With LDA (VWN), we obtain for the (11-20) surface of Ag5Cu (space group P-3m1) (8.5 Å slab) (remark: doubtful) a D(E) averaged from about 0.2 eV below to about 0.2 eV above EF of 0.217 states/eV per atom. Calculations on a neutral Ag vacancy in Pd7Ag (space group Fm-3m) (32-atom cell, Ag-rich) with r2SCAN meta-GGA (remark: doubtful) yield a formation energy E_f of 1.23 eV. Calculations on TiWMo2Se4Te4 (space group Cm) with vdW-DF2 yield a D(E) averaged from about 0.4 eV below to about 0.4 eV above EF of 0.461 states/eV per atom and a ΔE_mix vs. C2/m WMoSe2Te2 and C2/m TiMoSe2Te2 of 2.623 meV per atom. Calculations on neutral antisite Mo on the vanadium sublattice (Mo_V) in VMo3Ga2C2 (space group P3m1) (relative to the pure elements, supercell of 32 atoms) with r2SCAN+D3(BJ)+SOC yield a formation energy E_f of 0.95 eV. Calculations on BaAl2Ga2O7 (space group P6_3/m) with GGA-PBEsol yield a C33 of 298.5 GPa, a C44 of 71.44 GPa, a Γ-point frequency of the computational cell's topmost phonon branch of 898.2 cm^-1, a ΔE_mix vs. P63/m BaGa4O7 and P63/m BaAl4O7 of 22.74 meV per atom, a Poisson's ratio from the Hill-averaged bulk and shear moduli of 0.291 and a polycrystalline longitudinal sound velocity of 7.083 km s⁻¹. With HSE06 hybrid DFT, we obtain for a (001) film of GaBr2 (about 10 Å thick, with Cl for the outermost Br) an electron affinity χ of 3.30 eV. Calculations on a neutral missing N atom (v_N) (site 1 of 3) in HfZr5N6 (space group P-6m2) (48 atoms per supercell) with HSE06 hybrid DFT yield a D(E) averaged from about 0.4 eV below to about 0.4 eV above EF of 0.226 states/eV per atom. Calculations on Te substituting for Cd in chalcopyrite CdGeAs2 (space group I-42d) (1 in 8) with PET-MAD-S 1.6 (machine-learned potential) yield a substitution energy of 2.25 eV. Calculations on As substituting for S in SiSSe (space group C2/m) (25% As) with optB86b-vdW (remark: doubtful) yield a calculated maximum bandgap in the neighbourhood of the Fermi energy of 1.330 eV. Calculations on K5H4F (space group Immm) with PET-MAD-S 1.6 (machine-learned potential) yield a K0 of 17 GPa. Calculations on the (101) surface of ScV2Ga4 (space group I4/mmm) (16.0 Å film) with DFT-LDA (remark: doubtful: it includes the strain energy of another functional's geometry) yield an E_surf of 1.88 J/m^2. With GGA-PBEsol, we obtain for the (100) surface of ErPd2Si2 (space group I4/mmm) (4.1 Å slab) a total magnetic moment per atom of 0.50 μB per atom.